DFT results

| Compound | Case | Theory | Remark | Shortest bond from adsorbate Cl to surface Ga [Å] | Shortest bond from adsorbate In to surface O [Å] | Maximum change in In–Cl bond length upon adsorption [Å] |
|---|---|---|---|---|---|---|
| InCl<sub>3</sub>(ads) on bare β-phase Ga<sub>2</sub>O<sub>3</sub>(010) | undissociated, 0.73 molecules/nm² | r²SCAN+rVV10 | partly dissociated, with a bond stretched by over 18%; the surface is metastable, as it has a lower form; a bond of the surface opens | 2.24 | 2.05 | 0.427 |